Calculated properties

Calculations on substitutional Sn on the W site with an adjacent H adatom in freestanding single-layer 2H-WSe2 with HSE06 (remark: the same atoms are lower as another defect; such sites, shapes and spins missed their lab check) yield a Sn–Se bond length to the nearest neighbor (q = 0) of 2.55 Å, a Sn Bader charge, charge state 0 of 1.20 e, a H–Se bond length to the nearest neighbor (q = 0) of 1.48 Å, a height of hydrogen above the surface atomic plane of the 2D layer (charge state 0) of 1.19 Å, a H Bader charge, charge state 0 of -0.08 e and a spin magnetic moment per supercell, charge state -1 of 0.0 μB.